DFT results

Formula & System & Method & Remark & Energy relative to 0.75 rock-salt MgO + 0.25 wurtzite ZnO [meV per formula unit] \\
\hline
a (111) superlattice of rock-salt MgO and ZnO & 3 and 1 cation planes in turn, stress-free & r2SCAN+rVV10 & not checked against measurements & 38.0 \\